[r2SCAN+SOC] Pt3Ag2 [I4/mmm]: density of states within about 0.2 eV of the Fermi energy = 0.940 states/eV per atom
[DFT-HSE06] Ta3WMo2 [P4/mmm], (101) surface, 12.1 Å film: density of states within about 0.2 eV of the Fermi energy = 0.695 states/eV per atom